Computed values

C3Ge2Si5 [#44], uniaxial [001] strain of +3%, laterally clamped by PET-MAD-S 1.6 (machine-learned potential) -> energy relative to the unstrained cell 9.745 meV/atom, uniaxial stress, positive in tension 7.504 GPa
RuRhAl2 [P2/m], P2/m order by GGA-PBEsol -> formation energy -0.89 eV/atom